Computed values

We ran PET-OMat-S (machine-learned potential) on pre-perovskite PbTiO3 (I4/m) (+3% biaxial strain in the (001) plane) and found that its energy relative to the unstrained cell is 5.346 meV/atom and its mean in-plane stress, positive in tension is 1.774 GPa.
We ran DFT-LDA on the scandium indium aluminum nitride ScInAlN3 (P3m1) (uniaxially strained by -4.5% along [1-100]) and found that its volume is 10.2 Å³/atom.
When P-gold(I) bromide ((001)-plane biaxial strain: -0.8%) is calculated with SevenNet-0+D3(BJ) (machine-learned potential), the energy relative to the unstrained cell is 0.413 meV/atom and the mean in-plane stress, positive in tension is -0.317 GPa.
When ordered Hf0.25Zr0.75Si (Pmma) (constrained to the HfTi3Si4 lattice) is calculated with DFT-LDA, the density of states within about 0.4 eV of the Fermi level is 0.390 states/eV per atom.